Compound & Symmetry & System & Functional & Remark & Result \\
\hline
cubic Y$_2$O$_3$ & Ia$\bar{3}$, no. 206 & F atom occupying an O lattice site paired with a vacancy on the Y sublattice & HSE06 & shallow levels aren't counted & lowest stable charge -2 e \\
CoSbS3 & Pnma & Te on Sb's site & r2SCAN with HSE06 band edges & further charges may be stable & zero phonon line (hole capture at charge -1) 0.68 eV; relaxation energy (hole capture at charge -1) 0.27 eV; mean phonon energy (hole capture at charge -1) 18 meV; lower bound on the Huang Rhys factor (hole capture at charge -1) 14.9; classical barrier to nonradiative capture (hole capture at charge -1) 0.15 eV; emission peak if radiative (hole capture at charge -1) 0.41 eV \\
BeS$_{1-x}$Se$_x$ (x = 0.508) & F$\bar{4}$3m, no. 216 & disordered solid solution & HSE06 & - & theoretical band gap with spin-orbit coupling 3.55 eV; theoretical gap bowing 0.55 eV; bowing with spin-orbit coupling 0.61 eV \\
Al$_x$Mn$_{1-x}$As (x = 0.867) & F$\bar{4}$3m, no. 216 & disordered solid solution & r²SCAN & - & volume 23.0 Å³/atom \\
Cu$_3$V$_{1.5}$As$_{0.5}$O$_8$ & P$\bar{1}$, no. 2 & disordered solid solution & r²SCAN & - & mean nearest neighbour distances (V–O) 1.72 Å; mean nearest neighbour distances (As–O) 1.70 Å \\
monoclinic AcBi$_3$S$_6$ & P2$_1$/m, no. 11 & Bi antisite on the S site, crystallographic site 2e, x/a = 0.1, y/b = 0.25, z/c = 0.93 & r2SCAN+rVV10 with HSE06 band edges & further charges may be stable & transition level above valence band (+3/0) 0.68 eV; transition level below conduction band (+3/0) 1.36 eV; transition level above valence band (0/-1) 0.85 eV; transition level below conduction band (0/-1) 1.19 eV \\
rhombohedral LiTaO$_3$ & R3c, no. 161 & Mo hopping between interstitial positions, q = +6 & r²SCAN & In r2SCAN the search met a form with two or more host atoms on other elements' sites, 2.7 eV under the path's top; The lowest form's or the saddle's largest moves, in the smaller cell and then in HSE06, add up to over 0.8 Å, so HSE06's value is less sure & migration barrier (within the (0 0 1) plane) 4.26 eV; upper bound on the migration barrier (in all three dimensions) 4.77 eV \\
Al2CS & I-42d & Mg on Al's site & HSE06 & - & transition level above valence band (0/-1) 0.94 eV; transition level below conduction band (0/-1) 1.58 eV \\
monoclinic Cd$_2$Zn$_2$Te$_3$Se(101) slab & C2, no. 5 & Cd$_2$Zn$_2$Te$_3$Se termination above Cd$_2$Zn$_2$Te$_3$Se & r2SCAN+rVV10 & - & tensile surface stress averaged over directions 0.3 N/m \\
Co13Ir2 & P-1 & (1-21) surface, ending in Co13Ir2 over Co13Ir2 & r²SCAN & - & surface energy 2.28 J/m2 \\
PbBiVO5 & C2/m & (11-1) surface, ending in Pb over O, from the bulk band edges & HSE06 & - & electron affinity 2.43 eV \\
monoclinic Ag$_2$TeO$_3$ & P2$_1$/c, no. 14 & vacancy on the Ag sublattice, crystallographic site 4e, x/a = 0.26, y/b = 0.75, z/c = 0.89 & r2SCAN with HSE06 band edges & further charges may be stable & zero phonon line (electron capture at charge 0) 2.50 eV; relaxation energy (electron capture at charge 0) 0.80 eV; mean phonon energy (electron capture at charge 0) 38 meV; classical barrier to nonradiative capture (electron capture at charge 0) 0.90 eV; emission peak if radiative (electron capture at charge 0) 1.70 eV; emission width at 300 K (electron capture at charge 0) 0.52 eV \\
PbFCl-type LaSF(100) slab & - & LaSF termination above LaSF, from the bulk band edges & HSE06 & - & electron affinity 3.68 eV \\
orthorhombic V$_5$Si(001) slab & Cmmm, no. 65 & V$_2$Si termination above 3 V & r²SCAN & - & work function 3.80 eV \\
chalcopyrite MgSnAs2 & I-42d & interstitial Sn, in the growth that favours it most & r2SCAN+rVV10 with HSE06 band edges & further charges may be stable & formation energy with Fermi level in mid gap 2.46 eV \\
orthorhombic ZnPdPt$_2$O$_6$(021) slab & Cmmm, no. 65 & 2 O termination above O & r²SCAN & - & empty surface states below conduction bottom 0.53 eV; tensile surface stress averaged over directions 2.0 N/m \\